- amorphous In-Ga-Zn oxide (In:Ga:Zn = 1:4:1), Ga atom (bonded to 4 O; 3.49 Å from the defect) at an O vacancy holding one H (charge +1; as H on metal; the missing O was bonded to 1 In, 1 Ga and 1 Zn; nearest metals Ga at 1.9 Å, In at 2.1 Å, Zn at 2.2 Å, Ga at 3.5 Å and Zn at 3.6 Å): LAK on r2SCAN geometries (remark: such values missed their lab check; a learned potential made the glass) ⁷¹Ga NMR quadrupolar coupling parameter C_Q -14.7 MHz
- TiB2 (P6/mmm), In migration by the vacancy mechanism, on Ti's site, paired with a vacancy of Ti: PBEsol on r2SCAN geometries (remark: not checked against measurements; activation energies built on it missed their lab check) activation energy for migration within the (001) plane 5.79 eV, upper bound on the barrier to 3D long-range migration, Em 8.86 eV, highest transition-state energy among the impurity hops, referenced to the ground-state impurity–vacancy complex 1.29 eV
- monoclinic hafnium oxide, Ti–F complex (TiHf–FO), O site in a shell of 3 Hf, mean radius 2.08 Å, charge states 0 and -1 with net moments of 1 μB and 2 μB respectively: hybrid DFT (HSE06) (remark: the host also self-traps holes; such energies were too low in their lab check) vertical emission energy for radiative hole capture at charge state -1 3.96 eV
- C diffusion along the coincidence-site-lattice interface between Rh(111) and N-terminated WC-structured TaN(0001), coincidence-site match of 16:13 surface cells, θ = 13.9°, TaN strain 1.5%, 1.5%: DFT (PBEsol) (remark: the same calculation in r2SCAN missed its lab check; an idealized interface) C_i migration barrier, [-101] direction 1.47 eV, C_i migration barrier, [1-21] direction 1.47 eV
- β-Si3N4(0001) (6.0 OH/nm², 6.0 NH/nm²), ordered monolayer of the silanetriol C6H3F5O3Si (O-H* + R-Si(OH)3 → O-Si(OH)2R* + H2O, R = pentafluorophenyl), grafting density 4 molecules/nm², 2 per simulation cell: rev-vdW-DF2 (remark: not checked against measurements; the silanes aren't cross-linked; the uncoated surface has a lower, rebuilt form) reaction energy per molecule relative to the uncoated surface and gas-phase molecules (negative = favorable) -0.70 eV, grafting energy per unit area from the vapour onto the ungrafted surface (negative = favourable) -2.8 eV/nm²
- hydrogen interstitial (H_i) in amorphous Ga-Sn oxide with Ga:Sn = 1:1, mean of the values at the individual sites: HISS (remark: a learned potential made the glass; not checked against measurements; only 5 of 12 sites gave a value) minimum barrier for a single hop converting M–H to hydroxyl, q = -1 0.86 eV
- beta-gallium oxide (No. 12), Ca–C complex (CaGa–CO), charge 0, spin 1/2, on the O site with 3 Ga at a mean 1.91 Å and the Ga site with 6 O at a mean 2.00 Å, about C1 symmetry, nucleus: O with 3 Ga at 1.83 to 1.99 Å, 2.71 Å from the atom with the most spin: hybrid DFT (HSE06) ¹⁷O A-tensor eigenvalue of smallest magnitude -18.5 MHz, principal component of A(¹⁷O) with the second-largest magnitude -18.9 MHz, ¹⁷O principal hyperfine coupling constant (largest in magnitude) -33.0 MHz, core spin-polarisation contribution to A_iso(¹⁷O) 3.33 MHz
- the gas-phase dissociative ionization e⁻ + S(OH)(OtBu) → S(OtBu)⁺ (as loosely held pieces) + OH + 2 e⁻: CCSD(T)//ωB97X-D3(BJ) (remark: not checked against measurements) thermodynamic threshold energy at 0 K 11.10 eV
- one Bi adatom on Si(111):F (one F on each surface Si): HSE06+D3(BJ)//r2SCAN+rVV10 (remark: the same calculation in r2SCAN+rVV10 missed its lab check on metal adatoms; the adatom is metastable, as it's lower once it enters or rearranges the surface; an idealized termination) Eb of the adatom relative to the free atom (negative = bound) -0.218 eV
- gas-phase dissociative electron attachment e⁻ + TeCl(OtBu) → Te(OtBu)⁻ + Cl: B2GP-PLYP-D3(BJ)//ωB97X-D3(BJ) (remark: not checked against measurements) thermodynamic threshold energy at 0 K 0.91 eV
- Cl/4H-SiC(11-20) at 3.7 Cl per nm², starting from the bare surface, 1.07 nm^2 surface supercell: r2SCAN+rVV10 (remark: this method missed its lab check on level shifts) surface-modification-induced change in vacuum level relative to the electrostatic potential at the slab center 0.45 eV
- monolayer ZrS2 on a polar monolayer of CuGaP2Se6, √3×√3 on 1×1 cells, rotated by 30°, the polar layer strained to fit, the polar layer's dipole towards ZrS2, which lies on its side with the Cu: r2SCAN+rVV10 (remark: not checked against measurements) VBM relative to the vacuum level above, at Γ of the folded supercell Brillouin zone -5.803 eV, VBM weight on layer 1 from the bottom 100 %, VBM weight on layer 2 from the bottom 0.00 %, E_CBM − E_vac(above) at M of the supercell's folded zone -5.290 eV, CBM weight on layer 1 from the bottom 2 %, CBM weight on layer 2 from the bottom 98 %
- SiHI3 adsorbed on Si/Ti-terminated C54-TiSi2(131) (axes a < b < c): optB88-vdW//rev-vdW-DF2 (remark: the same calculation in rev-vdW-DF2 missed its lab check on binding energies; some starts fell apart, so it may be short-lived) harmonic-oscillator adsorption free energy at 10 Pa, 200 °C -1.68 eV, harmonic-oscillator adsorption free energy at 10 Pa, 300 °C -1.42 eV, harmonic-oscillator adsorption free energy at 10 Pa, 400 °C -1.16 eV
- GaN(10-10) fully covered with Ga–NH2 and N–H groups (one adsorbate per top-layer Ga or N), band of the N-H stretch of hydrogen-bonded NH bonded to Ga and Hf (one mode per cell) at the reacting site after the step N-H* + HfCl4 → N-HfCl3* + HCl, supercell cross-section 1.0 nm²: rev-vdW-DF2 (remark: the product may have lower forms) mean internuclear distance r of the bonds taking part in the stretch 1.041 Å
- formation of COOH* and H* from HCOOH* on the Ru(0001) slab with Cp preadsorbed at a surface density of 1.3 nm⁻², cell cross-section 1.59 nm^2: rev-vdW-DF2 (remark: this method missed its lab check on clean surfaces' barriers; any barrier to entering the layer is left out) transition-state energy referenced to the vapor-phase reactant -0.57 eV
- amorphous Ga-Zn oxide (Ga:Zn = 2:1), Ga atom (bonded to 4 O; 3.34 Å from the defect) at an O vacancy holding two H (charge 0; as two H on metals; the missing O was bonded to 2 Ga and 2 Zn; nearest metals Zn at 1.7 Å, Ga at 2.0 Å, Ga at 2.2 Å, Zn at 2.4 Å and Zn at 3.5 Å): HSE06 on r2SCAN geometries (remark: such values missed their lab check; a learned potential made the glass) ⁷¹Ga NMR quadrupolar coupling parameter C_Q 25.9 MHz